First-principles data

## WN [Pm-3m], Bi on N's site
r²SCAN results
Bader charge on Bi: 0.95 e
μ(Bi): 0 μ_B
relaxation volume ΔV_rel: 18.8 Å3
nearest Bi–N separation: 2.24 Å
nearest Bi–W separation: 2.76 Å

## Ta2C [P-3m1], Bi on Ta's site
r²SCAN results
Bader charge on Bi: -0.23 e
μ(Bi): 0 μ_B
relaxation volume ΔV_rel: 6.9 Å3
nearest Bi–C separation: 2.59 Å
nearest Bi–Ta separation: 2.80 Å